Simulation summary

When In$_{4}$TeSe$_{2}$S [P3m1] is calculated with PET-OMat-S+D3(BJ) (machine-learned potential) (remark: without LO-TO splitting), the highest-frequency Γ mode without LO–TO splitting is 252 1/cm.
When LaZnSbSe [P4/nmm] is calculated with SevenNet-l3i5 (machine-learned potential) (remark: doubtful: it relaxed to a cell whose proportions differ from the given one's by over 8%; without LO-TO splitting), the highest-frequency Γ mode without LO–TO splitting is 162 1/cm.
We ran PBEsol on GaAl$_{3}$N$_{4}$ [P$\bar{4}$3m] (+0.8% (001) biaxial strain) (remark: without LO-TO splitting) and found that its highest-frequency Γ mode without LO–TO splitting is 699 1/cm.
We ran MACE-MPA-0 (machine-learned potential) on CsSnClI$_{2}$ [P4/mmm] (remark: without LO-TO splitting) and found that its highest-frequency Γ mode without LO–TO splitting is 57 1/cm.
We ran PBE on SnSi$_{2}$Ge$_{3}$ [I$\bar{4}$m2] (+2% (001) biaxial strain) (remark: without LO-TO splitting) and found that its highest-frequency Γ mode without LO–TO splitting is 355 1/cm.
When SrZn3O4 [R-3m] is calculated with SevenNet-l3i5+D3(BJ) (machine-learned potential) (remark: without LO-TO splitting), the highest-frequency Γ mode without LO–TO splitting is 509 1/cm.
We ran r²SCAN on a 2D sheet of BiSbI$_{6}$ (remark: without LO-TO splitting) and found that its highest-frequency Γ mode without LO–TO splitting is 164 1/cm.
We ran PET-OMAD-S+D3(BJ) (machine-learned potential) on InGa$_{2}$AlAs$_{4}$ [P$\bar{4}$m2] ([100] axis strained uniaxially by -2.4%) (remark: without LO-TO splitting) and found that its highest-frequency Γ mode without LO–TO splitting is 379 1/cm.
When 1T-PtSe$_{2}$ [P$\bar{3}$m1] is calculated with rev-vdW-DF2 (remark: without LO-TO splitting), the highest-frequency Γ mode without LO–TO splitting is 220 1/cm.
We ran PBEsol on BaSrZr$_{2}$O$_{6}$ [Imm2] (remark: without LO-TO splitting) and found that its highest-frequency Γ mode without LO–TO splitting is 785 1/cm.
We ran SevenNet-l3i5 (machine-learned potential) on TiCo$_{6}$Si$_{6}$ [P6/mmm] (remark: without LO-TO splitting) and found that its highest-frequency Γ mode without LO–TO splitting is 496 1/cm.
When TiW$_{2}$ZrSi$_{4}$ [Pmm2] is calculated with PET-MAD-S 1.6 (machine-learned potential) (remark: doubtful: it relaxed to a cell whose proportions differ from the given one's by over 8%; without LO-TO splitting), the highest-frequency Γ mode without LO–TO splitting is 445 1/cm.
We ran SevenNet-0 (machine-learned potential) on Ni$_{2}$Si [I4/mmm] (remark: doubtful; without LO-TO splitting) and found that its highest-frequency Γ mode without LO–TO splitting is 390 1/cm.
When ThPdSn [F$\bar{4}$3m] is calculated with r²SCAN (remark: without LO-TO splitting), the highest-frequency Γ mode without LO–TO splitting is 137 1/cm.
When Hf$_{2}$GeSiO$_{8}$ [P$\bar{4}$m2] is calculated with PET-OMat-S (machine-learned potential) (remark: without LO-TO splitting), the highest-frequency Γ mode without LO–TO splitting is 1064 1/cm.
We ran optB88-vdW on LiTaO$_{3}$ [Cmcm] (-3% (100) biaxial strain) (remark: without LO-TO splitting) and found that its highest-frequency Γ mode without LO–TO splitting is 904 1/cm.